Computed values

Q: What does r2SCAN + one-dimensional multiphonon theory with HSE06 coupling give for As(N) in beta-N4Si3 (3-coordinate N site, mean N–Si bond length 1.74 Å, spin-only moments 1 μB (charge -3) and 0 μB (charge -4)) (remark: it has rearranged away from the named sites; one charge is never the lowest (negative U); an unsure charge correction; the repulsion is overstated; such values missed their lab check badly, and real capture can be far faster)?
A: The direct multiphonon capture cross-section at 300 K (electron capture at charge -3) is 2.1e-21 cm².